Computed values

The neutral germanium vacancy in Ta2Ti2GeSi [P4mm, tetragonal] (24-atom supercell) was studied in OFR2, where its density of states within about 0.4 eV of the Fermi energy equals 0.762 states/eV per atom.

A neutral Al vacancy (4-fold site) in Mg2InAl3O8 [C2/m] (28-atom cell, from the pure elements) was studied in LAK (remark: doubtful: it includes the strain energy of another functional's geometry), where its E_f equals 12.64 eV.

Within PBEsol, a zinc dopant on a manganese site in V6MnIn intermetallic [Pm-3, cubic] (substitution level 1/4) is found to have a ΔE_sub of 0.38 eV.

In12C2PN3 [P1, triclinic] was studied in PBEsol, where its heat of formation equals 0.39 eV/atom.

Within r²SCAN, a (110) film of Zr4NS (about 8 Å thick ({100} on the underlying tetragonal axes), with Te for the outermost S) is found to have a WF of 3.26 eV.

Within LDA, the (100) surface of VPt7 [I4/mmm] (9.7 Å film) is found to have a computed bandgap energy of 0.00 eV.

Within SevenNet-l3i5 (machine-learned potential), hafnium zirconium palladium silicide (Hf2ZrPd4Si4) [Immm, orthorhombic] is found to have a Voigt–Reuss–Hill shear modulus of 57.61 GPa, an E_VRH of 155.8 GPa, a Voigt-Reuss-Hill Poisson ratio ν_VRH of 0.352, a longitudinal wave velocity of the polycrystalline aggregate of 5.258 km/s, a polycrystalline transverse sound velocity of 2.511 km/s and a Debye temperature ΘD from the average sound velocity of 331.6 K.

Within HISS, the (110) face of gallium tantalum oxide (GaTaO4) [Pnc2, orthorhombic] (8.5 Å slab) is found to have an ionization potential (IP) of 10.21 eV.

Within vdW-DF3-opt2, ordered YGa1.5Al1.5 [Pmmm, orthorhombic] is found to have a density of states within about 0.4 eV of the Fermi energy of 0.360 states/eV per atom.

The (100) surface of BaMgY2O5 [Immm] (5.6 Å film) was studied in HSE12, where its conduction band minimum below the vacuum level equals 1.39 eV.

A manganese dopant on an iridium site in rutile-type IrO2 (substitution level 1/8) was studied in PBEsol+DMFT, where its largest local d moment surviving at long times in the paramagnet equals 2.955 Bohr magnetons and its maximum short-time (τ = 0) d-shell moment equals 3.154 Bohr magnetons.

Ca2Nb3O8 [C2/m] was studied in SCAN+rVV10, where its density of states within about 0.4 eV of the Fermi energy equals 0.277 states/eV per atom.

The (010) face of ytterbium bromide (YbBr2) [Pbca, orthorhombic] (13.5 Å slab) was studied in HSE06, where its surface energy σ equals 0.42 J m⁻².

Within PBEsol, the (11-20) face of SrHgPb intermetallic [P6_3mc, hexagonal] (7.5 Å slab) (remark: doubtful: this method may have relaxed the cell to another structure than the given one) is found to have a density of states within about 0.2 eV of the Fermi energy of 0.476 states/eV per atom.

Within HSE06, the (110) face of Ir3Ni intermetallic [P4/mmm, tetragonal] (5.7 Å slab) is found to have a WF of 5.29 eV.

tin zinc oxide (Sn3ZnO4) [Amm2, orthorhombic] was studied in SevenNet-0+D3(BJ) (machine-learned potential) (remark: doubtful: it relaxed to a cell whose proportions differ from the given one's by over 8%), where its lowest optical-branch frequency at the BZ center (negative for an imaginary mode) equals 10.11 cm-1.